Simulation summary

compound  symmetry  system  functional  remark  isotropic ²⁷Al hyperfine coupling a [MHz]  axial ²⁷Al hyperfine coupling b (A∥ = a + 2b) [MHz]
α-Al2O3  #167  substitutional Zr on the Al site next to substitutional N on the O site, charge +1, spin 1/2, about C1 symmetry, nucleus: Al with 5 O at 1.86 to 2.00 Å and 1 N at 1.91 Å, 1.91 Å from the atom with the most spin  PBEsol on HSE06 geometries  the isotropic part lacks core polarization  -18.8  1.04